Calculated properties

chd* → cyclo[CH2CHCHCHCHCH]* + H* over ruthenium (0001) precovered with 7.9 CO adsorbates per nm², 1.02 nm² cell, chd: 1,3-cyclohexadiene by harmonic transition-state theory on optB88-vdW//rev-vdW-DF2 (remark: the same calculation in rev-vdW-DF2 missed its lab check on clean surfaces' barriers; any barrier to entering the layer is left out; may be too fast, as any rise to the separated fragments isn't counted) => log10 of the reaction probability per collision from the gas (300 °C, if the layer doesn't block it) 0.0
the reaction Ir(EtCp)(cod)* → Ir(cyclo[CCH2CH2CHCHCH2CH2CH])(EtCp)* + H* on Ir(211) precovered with 1.1 (EtCp) per nm², 1.82 nm² cell, cod: 1,5-cyclooctadiene by harmonic transition-state theory on RPBE//rev-vdW-DF2 (remark: the barrier may be far too high, as the path may not begin at the reactant's lowest pose; the layer rearranges into a higher form than its reference, and a lower one may exist; the search may have missed a lower arrangement of the layer; any barrier to entering the layer is left out; may be too fast, as any rise to the separated fragments isn't counted) => log10 of the reaction probability per collision from the gas (300 °C, if the layer doesn't block it) -19.7
HCOOH* dissociating to HCOO* + H* on Rh(111) at 2.5 Me-amd/nm², 1.57 nm² cell, Me-amd: N,N'-dimethylacetamidinate by harmonic transition-state theory on RPBE//rev-vdW-DF2 (remark: any barrier to entering the layer is left out) => log10 of the reaction probability per collision from the gas (300 °C, if the layer doesn't block it) -7.4
the reaction Mo(CH2CHCH2)Cp(CO)2* → Mo(CH2CHCH2)(CO)2* + (Cp)* on Mo(321) precovered with 1.8 CH2CHCH2 per nm², 1.67 nm² cell by harmonic transition-state theory on r2SCAN+rVV10//rev-vdW-DF2 (remark: the same calculation in rev-vdW-DF2 missed its lab check on clean surfaces' barriers; the layer rearranges into a higher form than its reference, and a lower one may exist; the search may have missed a lower arrangement of the layer; may be too fast, as any rise to the separated fragments isn't counted) => log10 of the reaction probability per collision from the gas (300 °C, if the layer doesn't block it) 0.0
splitting of surface-bound SiH3N(CH3)2 into surface-bound SiH2N(CH3)2 and H on the Co/Si-terminated (100) face of CoSi already carrying 3.4 N(CH3)2 adsorbates per square nanometer, simulation cell of 1.17 nm² in the surface plane by harmonic transition-state theory on optB88-vdW//rev-vdW-DF2 (remark: the same calculation in rev-vdW-DF2 missed its lab check on clean surfaces' barriers; the layer rearranges into a higher form than its reference, and a lower one may exist; may be too fast, as any rise to the separated fragments isn't counted) => log10 of the reaction probability per collision from the gas (300 °C, if the layer doesn't block it) 0.0